DFT results

We ran PBEsol on rhodochrosite (MnCO3) (R-3c) (remark: doubtful) and found that its directionally averaged hole effective mass (harmonic mean) is 3.134 m₀.

We ran HSE06 on H8N2ClF (F-43m) and found that its lattice parameter a is 7.267 Å, its D_calc is 1.567 g cm⁻³ and its average distance from each atom to its closest neighbor is 1.212 Å.

We ran PET-MAD-S 1.6 (machine-learned potential) on Ba2Ca2Ag4BiSb3 (Cm) and found that its cell volume per atom is 29 Å³/atom.

We ran LAK on Ga2AlAsSe3 (Cm) and found that its directionally averaged hole effective mass (harmonic mean) is 0.779 m₀.

When CCl₂F₃I (Cmce) (under uniaxial strain of +1.2% in the [001] direction) is calculated with rVV10, the calculated lowest direct bandgap is 1.769 eV.

We ran LDA on Fe₄Pt (I4/m) (all spins aligned parallel) and found that its net magnetic moment μ is 2.1 Bohr magnetons per atom.

When Ba2ZnWO6 (Fm-3m) is calculated with PBEsol, the calculated bandgap is 2.9 eV.

We ran HSE06 on CuPtF6 (P-1) (remark: doubtful) and found that its CBM effective mass is 2.49 m₀.